DFT results

* ScHf2Sn [Cmcm]: r²SCAN spin polarisation of the current, negative for the minority spin 0.00 %, lowest plasma frequency of any direction 2.83 eV, highest plasma frequency of any direction 2.97 eV, resistivity times mean free path 21.0 10⁻¹⁶ Ω m², resistivity times mean free path, along the best axis 19.3 10⁻¹⁶ Ω m², resistivity times mean free path, along the worst axis 23.5 10⁻¹⁶ Ω m²
* MgZn2Se3 [Imm2]: r²SCAN+rVV10 density 4.60 g/cm³, energy above competing phases 20 meV/atom, cohesive energy 3.24 eV/atom
* In4Sb2S9 [P21/m]: r²SCAN volume 25.6 Å³ per atom
* Zn3MnS4 [P3m1]: r²SCAN+rVV10, with HSE06's ε∞ highest vibration at Γ, with the longitudinal shift 354 cm⁻¹
* Bi4(P2Se6)3 [P-1]: r²SCAN+rVV10 net magnetic moment 0.00 μB per atom
* Sc3Cu2Ga [P-3m1], (0001) surface plane: r²SCAN surface energy 1.43 J/m²
* Cs2Li2SiO4 [P-1]: r²SCAN net magnetic moment 0.00 μB per atom
* Mg3TcN4 [Pmn2_1], (110) surface plane: r²SCAN work function 2.33 eV
* Na3VO4 [Pmn2_1]: r²SCAN+rVV10 shear modulus 16 GPa, Young's modulus 45 GPa
* BaAu2P4 [Fddd]: phonons at Γ and the response to a field (r²SCAN) static permittivity, as AMSET was given it 19.7, polar phonon's effective energy 10 meV
* Cu2AsS3 [Cmc2_1]: r²SCAN volume 19.7 Å³ per atom
* Li2SrZn2Si2 [R-3m]: r²SCAN, for the best-conducting or the mean polarisation (remark: above a zero of ε1 at 0.55 eV that is too damped to count) energy of the lowest plasmon for the best-conducting or the mean polarisation 12.65 eV